Calculated properties

aluminium (Fm-3m), Be diffusion by exchange with a vacancy, substitutional on the Al site, paired with V_Al
functional: optB86b-vdW on r2SCAN geometries
remark: the same calculation in r2SCAN missed its lab check on differences between solutes
activation energy of diffusion with equilibrium vacancies: 0.99 eV
diffusion activation energy at constant vacancy concentration: 0.46 eV

ScAl (Pm-3m), Ag diffusion by exchange with a vacancy, substitutional on the Sc site, paired with a Sc vacancy, chemical potentials limited by the elemental phases or spontaneous vacancy formation, competing compounds neglected
functional: RPBE on r2SCAN geometries
remark: the same calculation in r2SCAN missed its lab check; the whole cell distorts, so it may depend on the cell's size; an upper bound; diffusion in real samples may be far faster
Q with thermal equilibrium vacancies (Sc-rich limit): 2.33 eV
Q with thermal equilibrium vacancies (Al-rich limit): 1.46 eV

Mo3Al (Pm-3n), Sb diffusion by exchange with a vacancy, Sb_Mo + V_Mo start, lowest-energy pair with Sb on the Al site, rich limits from the elemental phases or spontaneous vacancy formation, competing phases ignored
functional: r²SCAN
remark: this method missed its lab check; an upper bound; diffusion in real samples may be far faster
Q with thermal equilibrium vacancies (Mo-rich limit): 5.35 eV
Q with thermal equilibrium vacancies (Al-rich limit): 5.01 eV

RuSi (Pm-3m), Pd migration by the vacancy mechanism, on Ru's site, paired with a vacancy of Ru, rich limits set by the pure elements or spontaneous vacancies, ignoring other compounds
functional: RPBE on r2SCAN geometries
remark: the same calculation in r2SCAN missed its lab check; may not be converged with the cell's size; an upper bound; diffusion in real samples may be far faster
Q with thermal equilibrium vacancies (Ru-rich limit): 4.33 eV
Q with thermal equilibrium vacancies (Si-rich limit): 3.86 eV

TiC (Fm-3m), Ti migration by the vacancy mechanism, self-diffusion, rich limits set by the pure elements or spontaneous vacancies, ignoring other compounds
functional: r²SCAN
remark: this method missed its lab check; a lower path may be missing; diffusion in real samples may be far faster
Q with thermal equilibrium vacancies (Ti-rich limit): 9.95 eV
Q with thermal equilibrium vacancies (C-rich limit): 9.15 eV

trimolybdenum silicide (Pm-3n), Cr diffusion by exchange with a vacancy, substitutional on the Mo site, paired with a Mo vacancy, chemical potentials limited by the elemental phases or spontaneous vacancy formation, competing compounds neglected
functional: r²SCAN
remark: this method missed its lab check; diffusion in real samples may be far faster
Q with thermal equilibrium vacancies (Mo-rich limit): 4.87 eV
Q with thermal equilibrium vacancies (Si-rich limit): 4.43 eV

purple gold (Fm-3m), Ga diffusion by exchange with a vacancy, substitutional on the Al site, paired with an Al vacancy, chemical potentials limited by the elemental phases or spontaneous vacancy formation, competing compounds neglected
functional: RPBE on r2SCAN geometries
remark: the same calculation in r2SCAN missed its lab check; diffusion in real samples may be far faster
Q with thermal equilibrium vacancies (Au-rich limit): 1.64 eV
Q with thermal equilibrium vacancies (Al-rich limit): 2.27 eV

niobium subnitride (P-31m), Zr diffusion by exchange with a vacancy, substitutional on the Nb site, paired with a Nb vacancy, chemical potentials limited by the elemental phases or spontaneous vacancy formation, competing compounds neglected
functional: PBEsol on r2SCAN geometries
remark: the same calculation in r2SCAN missed its lab check; diffusion in real samples may be far faster
Q with thermal equilibrium vacancies (Nb-rich limit): 6.35 eV
Q with thermal equilibrium vacancies (N-rich limit): 4.75 eV

trinickel silicide (Pm-3m), Hf diffusion by exchange with a vacancy, Hf_Ni + V_Ni start, lowest-energy pair with Hf on the Si site, rich limits from the elemental phases or spontaneous vacancy formation, competing phases ignored
functional: RPBE on r2SCAN geometries
remark: the same calculation in r2SCAN missed its lab check; an upper bound; diffusion in real samples may be far faster
Q with thermal equilibrium vacancies (Ni-rich limit): 1.97 eV
Q with thermal equilibrium vacancies (Si-rich limit): 1.40 eV

Ta2AlC (P63/mmc), Mo migration by the vacancy mechanism, on Al's site, paired with a vacancy of Al
functional: optB86b-vdW on r2SCAN geometries
remark: the same calculation in r2SCAN missed its lab check; diffusion in real samples may be far faster
diffusion activation energy at the equilibrium vacancy concentration, bulk Al reference: 4.22 eV

NiSi (Pnma), Rh migration by the vacancy mechanism, on Ni's site, paired with a vacancy of Ni, axes b < a < c, rich limits set by the pure elements or spontaneous vacancies, ignoring other compounds
functional: RPBE on r2SCAN geometries
remark: the same calculation in r2SCAN missed its lab check; diffusion in real samples may be far faster
Q with thermal equilibrium vacancies (Ni-rich limit): 4.19 eV
Q with thermal equilibrium vacancies (Si-rich limit): 3.27 eV

titanium diboride (P6/mmm), Re diffusion by exchange with a vacancy, substitutional on the Ti site, paired with a Ti vacancy, chemical potentials limited by the elemental phases or spontaneous vacancy formation, competing compounds neglected
functional: RPBE on r2SCAN geometries
remark: the same calculation in r2SCAN missed its lab check; may not be converged with the cell's size; diffusion in real samples may be far faster
Q with thermal equilibrium vacancies (Ti-rich limit): 10.88 eV
Q with thermal equilibrium vacancies (B-rich limit): 7.78 eV